Simulation summary

Q: What does r2SCAN, of the electrons alone, at long wavelengths give for rhombohedral Hf2MgCaN4 (R-3m, no. 166)?
A: The index of refraction (n) is 2.765 and the Δn is 0.319.

Task: estimate the r2SCAN, of the electrons alone result for rhombohedral LiAsF6 (R-3, no. 148).
Answer: index of refraction (n) 1.411 and Δn 0.000

Q: What does r2SCAN, of the electrons alone give for orthorhombic Bi3TlO4Br2 (Amm2, no. 38)?
A: The index of refraction (n) is 2.356 and the Δn is 0.183.

Q: What does r2SCAN, of the electrons alone, at long wavelengths give for SrBr2 (Pca21)?
A: The index of refraction (n) is 1.750 and the Δn is 0.004.

Q: What does r2SCAN, of the electrons alone, at long wavelengths give for tetragonal CuLaOTe (P4/nmm, no. 129)?
A: The index of refraction (n) is 2.830 and the Δn is 0.209.

Task: estimate the r2SCAN, of the electrons alone, at long wavelengths result for trigonal Sc2CF2 (P-3m1, no. 164).
Answer: index of refraction (n) 2.532 and Δn 0.978

Q: What does r2SCAN, of the electrons alone, at long wavelengths give for monoclinic BiLaSb2O8 (C2, no. 5)?
A: The index of refraction (n) is 2.123 and the Δn is 0.068.

Task: estimate the r2SCAN, of the electrons alone, at long wavelengths result for tetragonal CuTlS (P4/nmm, no. 129).
Answer: index of refraction (n) 3.563 and Δn 0.429

Task: estimate the r2SCAN, of the electrons alone, at long wavelengths result for BaSb2Se2S2 (P-1).
Answer: index of refraction (n) 2.821 and Δn 0.709

In experiments on BaLiF3 (Pm-3m), the refractive index is 1.5 (at 589 nm).
Task: estimate the r2SCAN, of the electrons alone, at long wavelengths result for cubic BaLiF3 (Pm-3m, no. 221).
Answer: index of refraction (n) 1.580 and Δn 0.000

Task: estimate the r2SCAN, of the electrons alone, at long wavelengths result for triclinic In2MgPb4O8 (P-1, no. 2).
Answer: index of refraction (n) 2.360 and Δn 0.122

Task: estimate the r2SCAN, of the electrons alone, at long wavelengths result for tetragonal MgNaSb (P4/nmm, no. 129).
Answer: index of refraction (n) 2.767 and Δn 0.285

Q: What does r2SCAN, of the electrons alone give for normal spinel In2MgS4?
A: The index of refraction (n) is 2.369 and the Δn is 0.000.

Q: What does r2SCAN, of the electrons alone, at long wavelengths give for monoclinic V2O11S2 (P2_1/c, no. 14)?
A: The index of refraction (n) is 1.831 and the Δn is 0.092.

Q: What does r2SCAN, of the electrons alone, at long wavelengths give for HgV2O6 (C2/m)?
A: The index of refraction (n) is 2.233 and the Δn is 0.235.

Task: estimate the r2SCAN, of the electrons alone result for orthorhombic NiRb2Te2 (Immm, no. 71).
Answer: index of refraction (n) 2.534 and Δn 1.125